An ordered monolayer of the phosphonic acid C11H26NO3P (R-PO(OH)2 → RPO3H* + H*, R = 11-aminoundecyl, H* on a surface anion) on bare AlN(10-10) (3.24 molecules per nm², 1 per cell) was studied in rev-vdW-DF2 (remark: this kind of calculation missed its lab check; such tilts were far too large; protons moved, so the layer isn't quite the equation's product), where its tilt of the tails from the surface normal equals 55 degrees.
A C atom (in C7H12NOZr; bonded to 3 H and N; one of 2 alike) of the adsorbed product of the step O-Zr(C5H5)(NMe2)2* + H2O → O-Zr(C5H5)(NMe2)(OH)* + HNMe2 (earlier: ZrCp(NMe2)3 binds at O-H and loses NMe2 as HNMe2) on amorphous Ta2O5 with 4.7 OH per nm² (coverage 0.79 per nm²) was studied in PBEsol ΔSCF on r2SCAN+rVV10 geometries (remark: not checked against measurements; one small patch, and a learned potential made the glass; the surface is metastable, as it has a lower form; the product may have lower forms), where its core-level C 1s binding-energy shift (relative to C bonded to 3 H and N in gaseous ZrCp(NMe2)3) equals -0.38 eV.
Within r2SCAN+rVV10, a freestanding (001)-oriented monoclinic ZrO₂ (P21/c) thin film with a thickness of 6 cation layers (after adsorption of 3 H₂O per 27 Å² on each of the two surfaces) (remark: not checked against measurements) is found to have a mean cation Bader charge in cation layer 1 (counted from the surface, mean of both faces) of 2.70 e, a mean cation Bader charge in cation layer 2 (counted from the surface, mean of both faces) of 2.68 e and a mean cation Bader charge in cation layer 3 (counted from the surface, mean of both faces) of 2.67 e.
the surface reaction Si₃H₈(ad) → SiH₃SiH₂(ad) + SiH₃(ad) on Si-terminated NbSi₂(101̄2) after deposition of 13.7 Si atoms/nm² (surface cell area 1.53 nm²) was studied in harmonic transition-state theory on rev-vdW-DF2 (remark: this method missed its lab check on clean surfaces' barriers; the layer has a lower arrangement that the search missed), where its log10 of the forward rate constant in s⁻¹ (200 °C) equals 3.1, its log10 of the forward rate constant in s⁻¹ (300 °C) equals 4.6, its log10 of the forward rate constant in s⁻¹ (400 °C) equals 5.7, its log10 of the backward rate constant in s⁻¹ (300 °C, per site at unit coverages) equals -4.3 and its log10 of the reaction probability per collision from the gas (300 °C) equals -6.8.
Within r2SCAN+rVV10, polar o-HfO₂ with 6.25% of the cations replaced by Y and 1.56% of the O sites left vacant as compensation (film orientation (111), biaxial strain +1%, one Hf₃₀Y₂O₆₃ SQS, switching path: uniform, via Pbcm, oxygen through the cation planes) is found to have a mean travel of the anions relative to the cations of 0.726 Å and an effective charge of an anion over its travel of -2.03 e.
Within LAK on r2SCAN geometries, hydrogen-doped Ga₂O₃ in the α (R-3c) phase (H on 4.17% of O sites, 2.6×10²¹ H atoms per cm³) (non-SOC calculation, ordered array of neutral impurities, host at its undoped r2SCAN lattice constants) (remark: not checked against measurements; its carriers are neither clearly free nor bound) is found to have a calculated change in the band gap on doping (between the host-like band edges) of 0.379 eV.
Within HISS, a N atom occupying a C lattice site paired with an interstitial N atom in 4H-SiC (at the k site of C, total magnetic moment 0 μ_B for q = +2 and 1 μ_B for q = +1) (remark: the pair isn't bound at some charges; such values missed their lab check) is found to have an emission width at 0 K (electron capture at charge +2) of 0.51 eV.
A gain peak (mostly the O-H stretch of weakly hydrogen-bonded OH bonded to Si; the lower in wavenumber of 2 such) in the infrared difference spectrum (after less before, reacting groups only, field normal to the surface, 20 cm-1 line width) of the step Zn-O-H* + HfCl4 → Zn-O-HfCl3* + HCl (earlier: ZnMe2 binds at O-H and loses Me as CH4, then H2O replaces the grafted group's Me with OH, releasing CH4) on hydroxylated α-cristobalite SiO₂(101) (single silanols, 4.9 OH/nm²) (cell area 1.6 nm²) was studied in r2SCAN+rVV10 (remark: not checked against measurements; the product may have lower forms), where its infrared intensity gained (per cell, as that of one line of the same height) equals 110 km/mol.
Within HSE06, an O vacancy with added 2 H near the interface of HfO2 on Si(001) (1.1 Å into the amorphous HfO2 from interface 1, the upper (001) face of Si against HfO2) (remark: one site in one model; not checked against measurements) is found to have a binding energy (positive if bound) relative to 2 separate atoms of interstitial H 6.9 Å into the amorphous HfO2 (Fermi level at the VBM of Si) of 0.55 eV, a binding energy (positive if bound) relative to 2 separate atoms of interstitial H 6.9 Å into the amorphous HfO2 (Fermi level at mid-gap of Si) of 0.55 eV and a binding energy (positive if bound) relative to 2 separate atoms of interstitial H 6.9 Å into the amorphous HfO2 (Fermi level at the CBM of Si) of 0.85 eV.
Within r2SCAN with HSE06 band edges, a Sr atom occupying a Ba lattice site in tetragonal TiBaO₃ (remark: the perfect host is probably unstable at 0 K; a further charge may be stable) is found to have an only stable charge of 0.00 e.
Within r2SCAN with half a core hole, an O atom (neighbours Ga at 1.94 Å (which has 5 O), In at 2.13 Å (6 O), In at 2.23 Å (6 O), In at 2.27 Å (6 O)) in amorphous In-Ga oxide (In:Ga = 2:1) (defect-free, quenched sample 3, 1 eV broadening, energy scale calibrated to ZnO's measured peak) (remark: such values missed their lab check; a learned potential made the glass) is found to have an onset of the O K-edge absorption (where the cross-section reaches 0.25 Mb) of 531.96 eV, a centroid of the O K-edge absorption (over 528 to 548 eV) of 538.54 eV, a peak energy of the O K-edge absorption (1st of 2 peaks) of 534.2 eV and a peak energy of the O K-edge absorption (2nd of 2 peaks) of 539.6 eV.
Interstitial Ag in β-Si3N4 (P63/m) (charge -2, spin 1/2, about Cs symmetry, nucleus: N with 3 Si at 1.67 to 1.74 Å, 3.98 Å from the atom with the most spin) was studied in DD-PBE0 on HSE06 geometries (remark: this charge is never the stable one), where its isotropic ¹⁴N hyperfine coupling a equals 6.64 MHz, its axial ¹⁴N hyperfine coupling b (A∥ = a + 2b) equals 0.53 MHz, its quadrupole coupling eQVzz/h of ¹⁴N equals -1.51 MHz and its net spin on the atom (in its Voronoi cell) equals 0.010 electrons.
Within RPBE at r2SCAN's lattice, a substitutional In atom paired with an interstitial Li atom in Si (charge 0, C3v symmetry, atom: the defect's Li, with 9 Si and 1 In as neighbours) is found to have a single-atom (Einstein) wavenumber (stiffest axis, with all other atoms held, 64-site cell, one k-point) of 410 cm-1.
A Ga atom (neighbours O at 1.89, 1.89, 1.91 and 1.99 Å; H at 1.86 Å; nearest metal In at 3.10 Å; 1.86 Å from the defect) at an O vacancy holding two H (charge +2; as one H on metal and a hydroxyl; the missing O was bonded to 3 In and 1 Ga; nearest metals Ga at 2.0 Å, In at 2.1 Å, In at 2.2 Å, In at 2.4 Å and In at 3.6 Å) in amorphous In-Ga oxide (In:Ga = 3:1) was studied in LAK on r2SCAN geometries (remark: such values missed their lab check; a learned potential made the glass), where its quadrupole coupling C_Q of ⁷¹Ga equals 18.8 MHz and its field-gradient asymmetry η equals 0.41.
An ordered monolayer of the phosphonic acid C11H25O3P (R-PO(OH)2 → RPO3H* + ½ H2, R = undecyl) on (111) face of bare silver (3.47 × 10¹⁴ molecules/cm², 1 per cell) was studied in optB88-vdW on rev-vdW-DF2 geometries (remark: this kind of calculation missed its lab check; such changes were mostly too negative; noisy by about 0.05 eV), where its change in work function on coating equals -0.50 eV.
Within harmonic transition-state theory on RPBE//rev-vdW-DF2, the reaction Mo((CH3)3CN)2Cl2* → Mo(CH3C(CH2)(CH3)N)((CH3)3CN)Cl2* + H* on Mo(110) precovered with 9.1 CO per nm² (surface cell area 1.75 nm²) (remark: the surface itself rearranges; the layer rearranges into a higher form than its reference, and a lower one may exist; any barrier to entering the layer is left out; may be too fast, as any rise to the separated fragments isn't counted) is found to have a log10 of the reaction probability per collision from the gas (300 °C, if the layer doesn't block it) of -42.6.
Within BEEF-vdW + harmonic transition-state theory on rescaled rev-vdW-DF2 geometries and vibrations, O out-diffusion at the Mo/Si-terminated tetragonal MoSi₂(110) surface (1.9 at./nm² of O, subsurface-to-surface migration between the most stable sites, starting depth up to 2.15 Å) (remark: not checked against measurements; a host atom moved far off its site; almost no barrier, so only a formal rate) is found to have a log10 of the rate constant in s⁻¹ (200 °C) of 13.0, a log10 of the rate constant in s⁻¹ (300 °C) of 13.1 and a log10 of the rate constant in s⁻¹ (400 °C) of 13.1.
An O atom (bonded to 1 In, 1 Ga and 1 Zn; 3.87 Å from the defect) at an O vacancy with one H 2.4 Å away (charge -1; as H on metal; the missing O was bonded to 3 Ga; the metals nearest to the vacant site are Ga at 1.4 Å, Zn at 2.0 Å, Ga at 2.3 Å, Zn at 3.0 Å and Ga at 3.2 Å) in non-crystalline In–Ga–Zn oxide with [In]:[Ga]:[Zn] = 1:2:1 was studied in HSE06 on r2SCAN geometries (remark: such values missed their lab check; a learned potential made the glass; metals trap two of the electrons, and in HSE06 such forms are almost never as stable as charge +1), where its quadrupole coupling C_Q of ¹⁷O equals 6.23 MHz.
W substituting for Ni at the Σ5 (310)[001] symmetric tilt grain boundary in fluorite NiSi2 (one solute atom per 0.92 nm²) was studied in PBEsol (remark: not checked against measurements; may depend strongly on the coverage; the fracture surfaces are metastable; the cut leaves faces that lie above the crystal's plain ones), where its Rice-Wang change in the work of separation per solute atom (negative if embrittling) (solute at its most stable site on either fracture surface) equals -0.23 eV.
Hafnium impurity atoms dissolved in orthorhombic ZrSi₂ (Cmcm) (chemical-potential range limited by precipitation of the pure elements or by vacancies forming spontaneously, without other compounds as competing phases) was studied in optB86b-vdW on r2SCAN geometries (remark: the same calculation in r2SCAN missed its lab check), where its equilibrium activation energy of diffusion by Zr vacancies, from its most stable site (Zr-rich) equals 8.73 eV and its equilibrium activation energy of diffusion by Zr vacancies, from its most stable site (Si-rich) equals 6.66 eV.
Within r2SCAN, a Ga dangling bond (backed by three N) with Ge in place of the Ga near the interface of HfO2 on GaN(0001) (0.7 Å deep in GaN, interface 1, Ga-face (0001) GaN/HfO₂) (remark: one site in one model; shallow levels aren't counted) is found to have a stable charge with the Fermi level at the VBM of GaN of 2 e and a stable charge with the Fermi level at the CBM of GaN of 0.00 e.
Within LDA, a bilayer of GaSe-type GaInS2 (S-Ga-In-S from the bottom) in AbbA BccB stacking (stacking sequence read from the bottom up, capital letters denote anions) (remark: not checked against measurements) is found to have an interlayer spacing between the facing atomic planes of 2.888 Å, an electrostatic potential step (vacuum above minus below) of -749.4 mV, an interlayer shear mode of rigid layers of 17.0 cm-1 and an interlayer breathing mode of rigid layers of 28.5 cm-1.
A Zn atom (bonded to 5 O; 3.99 Å from the defect) at interstitial H (charge -1; as H on metal; nearest metals Zn at 1.5 Å, Zn at 1.8 Å, Zn at 2.1 Å, Zn at 2.7 Å and Zn at 3.1 Å) in amorphous In-Zn oxide (In:Zn = 1:3) was studied in HSE06 on r2SCAN geometries (remark: such values missed their lab check; a learned potential made the glass; usually not the lowest form at this charge; the sign means little, as η is near 1), where its quadrupole coupling C_Q of ⁶⁷Zn equals 15.0 MHz.
The band of the twist of NH2 bonded to N and Rh (mixed with the rock of NH2 bonded to N and Rh; one mode per cell) at the reacting site after the step N2H4 → NHNH2* + H* (N2H4 dissociates at a bond to H) on clean (111) surface of rhodium (cell area 1.0 nm²) was studied in rev-vdW-DF2 (remark: not checked against measurements; the product may have lower forms), where its infrared intensity (per cell, field normal to the surface) equals 0.0 km/mol.